Calculated properties

Calculations on TmCrGe (Cmcm) with r2SCAN yield a density ρ of 8.39 g cm⁻³, an E<sub>hull</sub> (compound itself excluded from the hull) of 50 meV atom⁻¹ and a DOS at the Fermi level of 0.21 per eV per atom. With r2SCAN, we obtain for YCoTi2N4 (P21/m) a magnetic moment per atom of 0.00 μB/atom. With r2SCAN+rVV10, we obtain for Ru<sub>2</sub>IrO<sub>7</sub> (Cc) an atomic volume of 10.4 Å3/atom. Calculations on BiNi<sub>2</sub>TiO<sub>6</sub> (R3) with r2SCAN+U+rVV10 yield an atomic volume of 11.1 Å3/atom. Calculations on Ni2Pd4Cu3 (I4/mmm) with r2SCAN (remark: the magnetic order is undecided) yield a magnetic moment per atom of 0.22 μB/atom. With r2SCAN, we obtain for the (02-21) Ti<sub>2</sub>(CN<sub>2</sub>)<sub>3</sub> surface (R-3c) a vacuum work function of 4.28 eV. With r2SCANh, we obtain for Ti<sub>2</sub>P<sub>4</sub>TeSe<sub>11</sub> (P1) a calculated direct band gap of 1.84 eV, a calculated E<sub>gap</sub> with SO coupling of 1.77 eV, a density ρ of 3.68 g cm⁻³ and an E<sub>hull</sub> (compound itself excluded from the hull) of 19 meV atom⁻¹. With r2SCAN+U, we obtain for Ni<sub>3</sub>ZrO<sub>5</sub> (Pmma) a magnetic moment per atom of 0.00 μB/atom.